Compound, Case, Functional, Remark, Result
amorphous GaZnO_x (Ga/Zn = 2/1), "48 Ga atoms, sample 4, generated by quenching, no defect introduced", HSE06 on r2SCAN geometries, such values missed their lab check; a learned potential made the glass, all-site mean magnitude of C_Q (eQV_zz/h) for ⁷¹Ga 17.3 MHz; site-averaged magnitude of the ⁷¹Ga NMR quadrupolar coupling C_Q (39 sites with 4 O in the first coordination shell) 18.2 MHz; site-averaged magnitude of the ⁷¹Ga NMR quadrupolar coupling C_Q (9 sites with 5 O in the first coordination shell) 13.2 MHz
amorphous indium gallium zinc oxide with an atomic ratio of In:Ga:Zn = 1:4:1, "48 Ga atoms, sample 3, generated by quenching, no defect introduced", HSE06 on r2SCAN geometries, such values missed their lab check; a learned potential made the glass, all-site mean magnitude of C_Q (eQV_zz/h) for ⁷¹Ga 16.4 MHz; site-averaged magnitude of the ⁷¹Ga NMR quadrupolar coupling C_Q (31 sites with 4 O in the first coordination shell) 17.3 MHz; site-averaged magnitude of the ⁷¹Ga NMR quadrupolar coupling C_Q (16 sites with 5 O in the first coordination shell) 15.0 MHz
amorphous indium gallium zinc oxide with an atomic ratio of In:Ga:Zn = 1:3:6, "21 Ga atoms, sample 5, generated by quenching, no defect introduced", r2SCAN, such values missed their lab check; a learned potential made the glass, all-site mean magnitude of C_Q (eQV_zz/h) for ⁷¹Ga 15.8 MHz; site-averaged magnitude of the ⁷¹Ga NMR quadrupolar coupling C_Q (15 sites with 4 O in the first coordination shell) 14.7 MHz; site-averaged magnitude of the ⁷¹Ga NMR quadrupolar coupling C_Q (6 sites with 5 O in the first coordination shell) 18.5 MHz
amorphous indium gallium zinc oxide with an atomic ratio of In:Ga:Zn = 1:2:1, "36 Ga atoms, sample 8, generated by quenching, no defect introduced", HSE06 on r2SCAN geometries, such values missed their lab check; a learned potential made the glass, all-site mean magnitude of C_Q (eQV_zz/h) for ⁷¹Ga 14.9 MHz; site-averaged magnitude of the ⁷¹Ga NMR quadrupolar coupling C_Q (18 sites with 4 O in the first coordination shell) 15.1 MHz; site-averaged magnitude of the ⁷¹Ga NMR quadrupolar coupling C_Q (16 sites with 5 O in the first coordination shell) 14.5 MHz
amorphous indium gallium zinc oxide with an atomic ratio of In:Ga:Zn = 1:1:2, "18 Ga atoms, sample 7, generated by quenching, no defect introduced", r2SCAN, such values missed their lab check; a learned potential made the glass, all-site mean magnitude of C_Q (eQV_zz/h) for ⁷¹Ga 15.8 MHz; site-averaged magnitude of the ⁷¹Ga NMR quadrupolar coupling C_Q (17 sites with 4 O in the first coordination shell) 15.6 MHz
amorphous InGaO_x (In/Ga = 1/5), pristine structure, r2SCAN, such values missed their lab check; a learned potential made the glass, gallium-71 mean absolute C_Q (max of 8 quenched samples) 18.6 MHz; 1σ spread of the average magnitude of the ⁷¹Ga nuclear quadrupole coupling constant (C_Q) over 8 quenched structures 0.9 MHz
amorphous indium gallium zinc oxide with an atomic ratio of In:Ga:Zn = 3:1:1, "14 Ga atoms, sample 8, generated by quenching, no defect introduced", r2SCAN, such values missed their lab check; a learned potential made the glass, all-site mean magnitude of C_Q (eQV_zz/h) for ⁷¹Ga 15.4 MHz; site-averaged magnitude of the ⁷¹Ga NMR quadrupolar coupling C_Q (8 sites with 4 O in the first coordination shell) 14.3 MHz; site-averaged magnitude of the ⁷¹Ga NMR quadrupolar coupling C_Q (5 sites with 5 O in the first coordination shell) 16.8 MHz
amorphous InGaO_x (In/Ga = 2/1), pristine structure, r2SCAN, such values missed their lab check; a learned potential made the glass, gallium-71 mean absolute C_Q (max of 8 quenched samples) 19.4 MHz; 1σ spread of the average magnitude of the ⁷¹Ga nuclear quadrupole coupling constant (C_Q) over 8 quenched structures 1.5 MHz